Calculated properties

SrCaSn2Br8 in P2/m, No. 10 | r2SCAN+SOC | r²SCAN bandgap including SOC 2.72 eV
BaCa3(CO3)4 in R32 | r2SCAN+SOC | r²SCAN bandgap including SOC 5.41 eV
ScSnF7 in P2_1, No. 4 | r2SCAN+SOC | r²SCAN bandgap including SOC 5.96 eV
NaAlSi3O8 in P-1 | r2SCAN+SOC | r²SCAN bandgap including SOC 5.73 eV
Na2Si2Se5 in Cmcm, No. 63 | r2SCAN+SOC | r²SCAN bandgap including SOC 2.95 eV
TlIrBr6 in C2/m, No. 12 | r2SCAN+SOC | r²SCAN bandgap including SOC 0.73 eV
AgInP2Se6 in P-31c, No. 163 | r2SCAN+SOC | r²SCAN bandgap including SOC 0.93 eV
Rb4Zr3Te16 in C2/c, No. 15 | r2SCAN+SOC | r²SCAN bandgap including SOC 1.10 eV
Th2SbON in I-4m2, No. 119 | r2SCAN+SOC | r²SCAN bandgap including SOC 0.54 eV
LaP3O9 in Cc | r2SCAN+SOC | r²SCAN bandgap including SOC 5.93 eV
C3H14Cl5N in Cc, No. 9 | r2SCAN+SOC | r²SCAN bandgap including SOC 6.40 eV
NaTl3Cr2O8 in P-3m1, No. 164 | r2SCAN+SOC | r²SCAN bandgap including SOC 2.46 eV